crystal & space group & functional & result \\
\hline
orthorhombic Ta₂NbAsP₂ & Amm2 & PET-MAD-S 1.6 (machine-learned potential) & G_Hill 110.8 GPa; Hill-averaged Young's modulus 273.1 GPa; ν (Hill average) 0.232; polycrystalline longitudinal elastic wave velocity v_l 5.635 km/s; transverse wave speed c_T in a polycrystalline solid 3.327 km/s; Debye temperature derived from elastic moduli 432.3 K \\
tetragonal Sr-Pd-In compound SrPd₄In₆ & I4̄2m & PET-OMat-S (machine-learned potential) & G_Hill 28.49 GPa; Hill-averaged Young's modulus 75.45 GPa; elastic stiffness c11 115.1 GPa; elastic stiffness c12 43.11 GPa; elastic stiffness c13 50.50 GPa; elastic stiffness c33 127.3 GPa \\
tetragonal Mg₂CuInS₄ (magnesium copper indium sulfide) & I4̄2m & PET-OMat-S (machine-learned potential) & G_Hill 22.37 GPa; Hill-averaged Young's modulus 59.64 GPa; elastic stiffness c11 77.27 GPa; elastic stiffness c12 51.40 GPa; elastic stiffness c13 50.63 GPa; elastic stiffness c33 76.68 GPa \\
Ni3PtAg5 & Imm2 & EAM (force field) & G_Hill 41.70 GPa; Hill-averaged Young's modulus 112.6 GPa; frequency of the highest optical mode at Γ in the computed cell 207.2 1/cm; excess enthalpy over a mechanical mixture of I4/mmm Ni₄Ag₅ and I4/mmm Pt₄Ag₅ 0.641 meV atom⁻¹; ν (Hill average) 0.350; polycrystalline longitudinal elastic wave velocity v_l 4.007 km/s \\